Calculated properties

We ran r2SCAN on a periodically ordered alloy containing 1 Nb_Ti per 8 Ti lattice sites in TiN (space group Fm-3m, #225) (neutral Ti7NbN8 cell of symmetry Fm-3m) and found that its average lattice constant a (per host unit cell) is 4.257 Å.
When the reaction Co(Me-amd)2* → Co(CH3NC(CH3)NCH2)(Me-amd)* + H* on Co/Si-terminated CoSi(100) precovered with 20.5 Co per nm² (1.56 nm² cell, Me-amd: N,N'-dimethylacetamidinate) is calculated with RPBE//rev-vdW-DF2 (remark: may include the slab's own magnetism; the clean surface was searched harder than the layer; it binds differently on the clean surface), the change in apparent activation energy relative to the clean surface, both measured from the gas phase is -0.21 eV.
We ran harmonic transition-state theory on optB88-vdW//rev-vdW-DF2 on the reaction IrCl(CO)3* → IrCl(CO)2* + CO* on Si-terminated IrSi(011) (axes b < a < c) precovered with 7.6 Cl per nm² (slab area 1.57 × 10⁻¹⁴ cm² per cell) (remark: the same calculation in rev-vdW-DF2 missed its lab check on clean surfaces' barriers; a bond is so stretched that an adsorbate may be little more than its pieces; the layer rearranges into a higher form than its reference, and a lower one may exist; an adsorbed state may be short-lived; it may split as it lands; may be too fast, as any rise to the separated fragments isn't counted) and found that its log10(k_f/s⁻¹) at 200 °C is 6.9, its log10(k_f/s⁻¹) at 300 °C is 7.8 and its log10(k_f/s⁻¹) at 400 °C is 8.5.
We ran non-spin-polarized r2SCAN+rVV10//rev-vdW-DF2 in VASP on the reaction AlH2* → AlH* + H* on Ni2Al3(10-11) (remark: the same calculation in rev-vdW-DF2 missed its lab check; these minima needn't be the lowest) and found that its forward reaction barrier relative to the local minimum directly before the TS is 0.268 eV and its reverse E_a from the product-side minimum next to the TS is 0.235 eV.
When a Cl atom (in Cl2HSi; bonded to Si, and to Ga of the surface) of reacted SiHCl3 (split into Cl2HSi (on Ga and N) and Cl (on Ga)) on bare GaN(10-10) surface (adsorbed at an areal density of 1.01/nm²) is calculated with r2SCAN ΔSCF on r2SCAN+rVV10 geometries (remark: its lab check passed, but had no case like this; other products may be lower), the Cl 2p3/2 binding energy (referenced to the vacuum level of the adsorbate-free surface, calibrated to one measured line) is 205.30 eV.
We ran LAK on r2SCAN geometries on an O atom (bonded to 1 In and 3 Zn; 2.78 Å from the defect) at an O vacancy (charge 0; the missing O was bonded to 1 Ga and 2 Zn; nearest metals Zn at 1.6 Å, Ga at 1.6 Å, Zn at 2.1 Å, Zn at 3.3 Å and Ga at 3.3 Å) in a-In–Ga–Zn–O with cation ratio In:Ga:Zn = 1:1:2 (remark: such values missed their lab check; a learned potential made the glass; includes a lasting rearrangement of the glass) and found that its oxygen-17 quadrupolar coupling C_Q is -3.39 MHz.
We ran r2SCAN on P at a vacancy trap on the Ru sublattice of Ru2Al3 (space group I4/mmm, #139) (P coordination: 4 Ru + 5 Al, one Al shifted from Al site to Ru site, includes vacancy creation, P source: PH3 (H2 evolved), reference for removed Ru: pure element) (remark: not checked against measurements) and found that its dissolution energy neglecting zero-point vibrations is 0.89 eV and its E_sol (with ZPE) is 0.71 eV.
We ran r2SCAN with a full core hole on an O atom (neighbours Zn at 2.03 Å (which has 4 O), Zn at 2.03 Å (4 O), In at 2.12 Å (5 O), In at 2.21 Å (5 O)) in amorphous indium-zinc oxide (1:1 In:Zn) (undefected host, quenched structure no. 7, broadening width 1 eV, energies corrected to reproduce the experimental peak in ZnO) (remark: not checked against measurements; a learned potential made the glass) and found that its σ_peak (O K-edge absorption, 1st of 4 peaks) is 0.74 Mb, its σ_peak (O K-edge, 2nd of 4 peaks) is 0.85 Mb, its peak absorption cross section σ_peak at the oxygen K edge (3rd peak out of 4) is 0.84 Mb and its O K-edge XAS intensity at the top of peak 4 of 4 (as a cross section) is 0.39 Mb.
When the reaction CH3CH2OH* → CH3CHOH* + H* on Rh(111) precovered with 1.9 acac per nm² (1.57 nm² cell, acac: acetylacetonate) is calculated with harmonic transition-state theory on optB88-vdW//rev-vdW-DF2 (remark: the same calculation in rev-vdW-DF2 missed its lab check on clean surfaces' barriers; any barrier to entering the layer is left out), the log10 of the reactive sticking coefficient at 300 °C, neglecting site blocking by the layer is -3.3.
When the Mo/o-Hf0.5Zr0.5O2/Mo stack in short circuit ((001)-oriented Pca2_1 film, (110)-oriented metal) (8 cation planes thick, ordered alloy, bcc Mo strained to fit the film, abrupt single-domain model, polarization relative to cubic fluorite, W replacing the metal in the top electrode's first plane) is calculated with r2SCAN+rVV10 (remark: not checked against measurements; such voltages were far off in lab checks, mostly with the wrong sign), the internal bias voltage at zero displacement field (top minus bottom electron barrier height) is 0.17 V.
When Re migration by the vacancy mechanism in Ti2AlN (space group P63/mmc) (on Al's site, paired with a vacancy of Al) is calculated with RPBE on r2SCAN geometries (remark: the same calculation in r2SCAN missed its lab check), the extrinsic diffusion activation energy (fixed vacancy concentration) is 1.01 eV.
We ran r2SCAN ΔSCF on r2SCAN+rVV10 geometries on a surface Zn atom (bonded to 4 O, and to 2 O of the adsorbate; 1.2 Å below the adsorbate-free surface's top heavy atom) beside reacted acetylacetone (enol) (split into C5H7O2 (on Zn) and H (on O)) on hydroxylated wurtzite ZnO(10-10), with 3.0 terminal OH, 3.0 bridging OH and 3.0 H2O per nm² of surface (adsorbed at an areal density of 0.75/nm²) (remark: other products may be lower) and found that its binding energy offset of the zinc 2p3/2 photoemission peak from the substrate's own peak is 0.10 eV, its initial-state contribution to the Zn 2p3/2 core-level shift relative to the substrate peak is -0.45 eV and its final-state term of ΔE_B(Zn 2p3/2) relative to the substrate peak is 0.55 eV.
We ran r2SCAN ΔSCF on r2SCAN+rVV10 geometries on a C atom (in a molecule with no bond to the surface; bonded to 3 H and C) of intact adsorbed HNEtMe on am-SiO2 with a surface OH concentration of 4.1 per nm² (adsorbed at an areal density of 0.69/nm²) (remark: its lab check passed, but had no case like this; one small patch, and a learned potential made the glass; the surface is metastable, as it has a lower form; at best metastable, as a reacted form is lower) and found that its C 1s binding energy (referenced to the vacuum level of the adsorbate-free surface, calibrated to one measured line) is 290.13 eV.
When the reaction NH2* → NH2(g) (desorption of a radical) at a surface C atom on otherwise H-covered diamond(001)-2×1 (a neighbouring C bears H, 1.01 nm² cell) is calculated with RPBE//r2SCAN+rVV10 (remark: not checked against measurements), the E_des is 3.42 eV.
When a W atom occupying a Hf lattice site in o-HfO2 (space group Pca21, #29) (charge -2, spin 1, about C1 symmetry, nucleus: Hf with 8 O at 2.03 to 2.76 Å, 3.7 Å from the atom with the most spin) is calculated with HSE06 (remark: this charge is never the stable one; the electron may be partly the host's own), the net unpaired spin inside the atomic Voronoi polyhedron is 0.007 electrons and the d contribution to the site's PAW-sphere spin magnetisation is 0.007 electrons.
We ran rev-vdW-DF2 on solid Li2(C10H18N3)2 (C10H18N3 has SMILES CN(C)Cc1ccc(CN(C)C)[n-]1) (molecular crystal, space group P21/c, 4 formula units per primitive cell) and found that its average Li-N bond distance is 2.092 Å, its ⟨d(Li–Li)⟩ for bridged pairs is 2.574 Å, its min. intermol. C-H dist. is 2.76 Å, its shortest intermolecular H···H distance is 2.21 Å, its shortest intermolecular C···C distance is 3.46 Å and its min. intermol. C-Li dist. is 4.09 Å.
We ran rev-vdW-DF2 on an ordered monolayer of the amine C10H6F17N (R-NH2 → RNH2*, R = 1H,1H,2H,2H-perfluorodecyl) on bare Co(0001) (3.81 molecules per nm², 2 per cell) (remark: this kind of calculation missed its lab check; such changes were mostly too negative) and found that its coating-induced work function change is -1.57 eV.
We ran r2SCAN on Sb at the coincidence interface of Mo(110) with Ti-terminated TiN(111) (substituting on the most open Mo site, one solute atom per 0.98 nm², matched at 14:13 surface cells, rotated by 0.8°, TiN strained by 0.2% and -2.7%) (remark: not checked against measurements; an idealized interface, with no sites tried inside the TiN) and found that its segregation energy relative to a substitutional site in bulk Mo (negative = favorable segregation) is -0.90 eV.
When OH⁻-induced splitting of InCl2(H2O)-NH2 (InN model cluster) at its In–N bond under aqueous conditions (microsolvated by 3 additional H2O, c(etchant) = 1 mol/L, bond hydrolysis) is calculated with ωB97M-V/SMD//B3LYP-D4 (remark: this method missed its lab check; includes the metal's uptake of water; the metal may hold too few waters), the product complex (PC) electronic energy relative to infinitely separated reactants is -93.4 kJ/mol.
We ran vdW-DF2 on NF3 adsorbed on bare Al(111) (coverage 0.91 per nm², reacted: split into N (on Al) and 3 × F (on Al), 3 F-N bonds opened) (remark: the same calculation in r2SCAN+rVV10 missed its lab check; the product may have another structure in this method; other products may be lower) and found that its ΔE_ads, reactive, from the gas phase (exothermic < 0) is -14.98 eV.
When a Hg atom occupying an In lattice site in c-In2O3 (6-fold O-coordinated In site, mean distance 2.19 Å, total magnetic moment 1 μB for q = 0 and 0 μB for q = -1) is calculated with r2SCAN, the mass-weighted lattice relaxation ΔQ between the 0 and -1 charge states is 1.88 amu^½ Å and the largest atomic displacement between the 0 and -1 charge states is 0.17 Å.
When a dangling bond of N3≡Ga• type near the SiO2 interface with both polar faces of GaN (0.7 Å into the GaN from interface 1, the Ga face, (0001), of GaN against SiO2, total charge 0, reaction: among the atoms of Ga-H + NH3, a step that breaks Ga-H and N-H and forms Ga-N and H-H) is calculated with RPBE + transition-state theory with a kT/h prefactor (remark: one path at one site in one model; a more direct path may be much lower; not checked against measurements), the log10(k_forward [s⁻¹]), ZPE included, at 125 °C is -5.4, the log10(k_forward [s⁻¹]), ZPE included, at 400 °C is 2.3, the common logarithm of the zero-point-corrected back-reaction rate in s⁻¹ at 125 °C is 7.9 and the common logarithm of the zero-point-corrected back-reaction rate in s⁻¹ at 400 °C is 10.2.
We ran r2SCAN on CdSe (space group F-43m, #216) (tensile loading in the [100] direction, uniaxial stress state) and found that its true stress σ at a tensile strain of 1% is 0.26 GPa, its true stress σ at a tensile strain of 2.5% is 0.65 GPa, its true stress σ at a tensile strain of 5% is 1.44 GPa, its true stress σ at a tensile strain of 7.5% is 2.32 GPa, its true stress σ at a tensile strain of 10% is 3.30 GPa and its true stress σ at a tensile strain of 12.5% is 4.39 GPa.
We ran ωB97M-V/SMD//B3LYP-D4 on the aqueous oxidation of the Ge-H bond of GeH(GeH3)(OH)-H (a cluster model of germanium) by H2O2 (3 further explicit waters, etchant at 1 mol/L, multistep oxidation) (remark: this method missed its lab check; ωB97M-V's barriers for Ge and SiGe are far above those from measured etch rates) and found that its contribution of the gas-phase electronic energy to Δ‡G at T = 25 °C is 76.3 kJ/mol, its continuum solvation term of the activation Gibbs energy ΔG‡ at 25 °C is 31.3 kJ/mol, its zero-point correction to the Gibbs free energy barrier at 25 °C is -1.3 kJ/mol, its thermal enthalpy part of the Gibbs energy barrier at 25 °C is 1.3 kJ/mol and its −TΔS contribution to ΔG‡ at 25 °C is 47.3 kJ/mol.
When a Si atom (bonded to 4 O at 1.59 to 1.65 Å; 3.3 Å from the defect's centre; 2.0 Å into the amorphous SiO2 from the interface) at a Si dangling bond (backed by three C) (charge 0; spin moment 1 μB; 0.4 Å into the 4H-SiC from the interface) in a stack of 4H-SiC(1-100) with an overlayer of SiO2 is calculated with HSE06 ΔSCF (remark: atoms' shifts narrowly missed their lab check; one small model of the interface; the mean of any spin-split line; the frozen core made Si's shifts 12% too large in test molecules; includes this model's interface dipole), the Si 2p XPS peak shift toward higher binding energy relative to the mean line inside defect-free 4H-SiC is 1.95 eV.
When diffusion of interstitial Cd in MoSi2 (space group I4/mmm, #139) is calculated with PBEsol on r2SCAN geometries (remark: not checked against measurements; may not be converged with the cell's size; a lower, disordered structure isn't counted), the solution energy at the highest saddle point, relative to bulk Cd is 8.28 eV.
We ran ωB97M-V/SMD//B3LYP-D4 on H2F3⁻-induced splitting of SiF3-OSiH3 (SiO2 model cluster) at its Si–O bond under aqueous conditions (1 M etchant, 3 more waters treated explicitly, associative channel) (remark: this method missed its lab check) and found that its TS2 free energy at 25 °C referenced to infinitely separated reactants (Si-F bond forming, 4 H transfers) is 1.6 kJ/mol, its Gibbs free energy change from the separated reactants to the second intermediate, an adduct, at 25 °C is -42.7 kJ/mol and its Gibbs free energy of TS3 (Si-O bond cleavage) relative to the separated reactants at 25 °C is -17.7 kJ/mol.
When an O atom (bonded to 1 Ga and 2 Zn at 1.77 to 1.96 Å) in amorphous Ga-Zn oxide (Ga:Zn = 1:2) (defect-free, quenched sample 5) is calculated with r2SCAN with semicore states (remark: such values missed their lab check; a learned potential made the glass; the sign means little, as η is near 1), the oxygen-17 quadrupolar coupling C_Q is -4.90 MHz.
When interstitial O atom in the vicinity of the a-HfO2/a-InGa3Zn2O8 interface (interface 2, 3.4 Å into a-HfO2, charge +2: bonded to 2 Hf + 1 O, charge -2: bonded to 3 Hf, E_F at VBM of a-InGa3Zn2O8, against gas-phase O2 molecules) is calculated with HISS (remark: one site in one model; not checked against measurements), the formation energy of the defect with charge q = 0 is 0.98 eV.
We ran HISS on a N atom occupying an O lattice site in monoclinic ZrO2 (O site, CN = 4 (Zr), d_avg = 2.21 Å, M = 1 μB (q = 0), 0 μB (q = -1), metastable at q = 0) (remark: one charge is never the lowest (negative U); such barriers missed their lab check, and real ones can be far lower) and found that its classical thermal barrier for electron capture from the 1D configuration-coordinate model, starting charge state 0 is 1.34 eV and its electron capture barrier from Marcus theory (initial charge state 0) is 1.45 eV.
When a pair made of a Si atom occupying a La lattice site and a Si atom occupying a La lattice site in A-La2O3 (charge 0, C1 but nearly Cs symmetry, local vibrational mode: the 5th highest of 6, mainly a stretch of O-Si) is calculated with r2SCAN (remark: its lab check passed, but had no case like this), the harmonic vibrational wavenumber is 691 cm^-1, the harmonic LVM frequency (²⁸Si → ³⁰Si at both defect Si atoms) is 683 cm^-1 and the harmonic vibrational frequency with ¹⁸O substituted for ¹⁶O at an O site 1.72 Å from the defect Si atom is 668 cm^-1.
We ran r2SCAN molecular dynamics on the Ga PKA in InGaAs2 (CuAu-ordered zinc blende, 4 As nearest neighbours, 144-atom supercell at 0 K, recoil along [0.79 -1 -0.08], 30° from the nearest bond direction, impact parameter 0.6 Å to the Ga atom 4.1 Å ahead, single trajectory, 13.1 eV recoil energy) and found that its PE at 6.77 fs, referenced to the perfect lattice is 0.79 eV, its PE at 8.7 fs, referenced to the perfect lattice is 1.36 eV, its PE at 12.72 fs, referenced to the perfect lattice is 2.95 eV, its PE at 17.13 fs, referenced to the perfect lattice is 4.59 eV, its PE at 27.78 fs, referenced to the perfect lattice is 3.56 eV and its PE at 39.45 fs, referenced to the perfect lattice is 3.69 eV.